With r2SCAN+rVV10, we obtain for the reaction H2O → OH* + H* (dissociative adsorption) on bare Si(100), with buckled dimers (p(2×2)) (1.18 nm² cell) (remark: the path was followed in a higher electronic state) a change in the cell's outward dipole (with the products adsorbed, from the surface before the step) of 0.16 e Å.
Calculations on the reaction CH3* + H* → CH4(g) (recombinative desorption) at facing atoms of two dimer rows (Si-CH3 and Ge-H) on otherwise clean Si(001)-2×1 (simulation cell of area 2.36 nm²) with r2SCAN+rVV10 (remark: a bare dimer is flat rather than buckled in some state) yield a change in the cell's outward dipole (at the transition state, from the surface before the step) of 0.04 e Å, a Hirshfeld charge of the reacting Ge atom (at the transition state) of 0.01 e, a Hirshfeld charge of the reacting Si atom (at the transition state) of 0.09 e, a Hirshfeld charge of the reacting H atom (at the transition state) of 0.00 e, a Hirshfeld charge of the reacting C atom (at the transition state) of -0.14 e and a change in the cell's outward dipole (after the step, with any gaseous product gone, from the surface before the step) of -0.20 e Å.